{"compound": "two-layer NbF₄", "method": "r²SCAN+rVV10", "interfacial shear stiffness [GPa/nm]": 34.1}